First-principles data

We ran DFT (PBEsol) on chalcopyrite CuGaSe2 in I-42d (at 2 GPa) and found that its shear modulus (Hill average) is 30.68 GPa, its Young's modulus (Hill average) is 81.62 GPa, its elastic constant C11 is 105.5 GPa, its elastic constant C12 is 67.66 GPa and its elastic constant C13 is 67.46 GPa.